Simulation summary

| crystal | symmetry | system | method | result |
|---|---|---|---|---|
| orthorhombic NbGe₂ | #70 | (011) facet | DFT (r2SCAN) | work function 4.38 eV |
| ZnSiF6 | R-3 | temperature: 300 | DFT (r2SCAN) | κL along the highest-κ direction at 300 K (r2SCAN, BTE) 6.12 W/m·K; Tr(κL)/3 of the isotopically pure material at 300 K (BTE, r2SCAN functional) 5.10 W/m·K; 4ph scattering rate Γ_4ph normalised by the total rate for heat-carrying modes at 300 K (BTE with r2SCAN force constants) 12.2 %; phonon mean free path at which the normalized cumulative κL reaches 0.5 (BTE with r2SCAN, T = 300 K) 22.4 nm; κph,a (300 K, r2SCAN BTE) 4.55 W/m·K; b-axis lattice thermal conductivity at 300 K from the Boltzmann transport equation with r2SCAN 4.55 W/m·K |